MACE-MPA-0 (machine-learned potential) predicts that tetragonal Rh2CoAl3 (P4/mmm) has a cell volume per atom of 12.9 A^3/atom.